Calculated properties

orthorhombic Cu2 Rb1 Ta1 Te4 (Ama2) was studied in HSE06+SOC, where its undoped electrical conductivity over relaxation time along the a axis at 900 K equals 0.00034 ×10¹⁸ per Ω m s, its undoped electrical conductivity over relaxation time along the b axis at 900 K equals 0.00012 ×10¹⁸ per Ω m s and its σcc/τ at zero doping and T = 900 K equals 0.00026 ×10¹⁸ per Ω m s.